C4H20MnN4O18V6 (P-1), (01-1) surface, ending in H (out of O2H2) over half a plane of H, COH (out of C2OH2), half a plane of H, 2 N, CH (out of C2OH2), half a plane of H, VO2, H, O2H (out of O2H2) and O, from the bulk band edges; r2SCAN+U+rVV10; ionization energy 5.63 eV
lanthanum molybdenum oxide La₇Mo₇O₃₀ (R3̄, rhombohedral), (112̄0) surface, O-terminated, with O and La beneath, from the bulk band edges; HSE; ionization energy 4.93 eV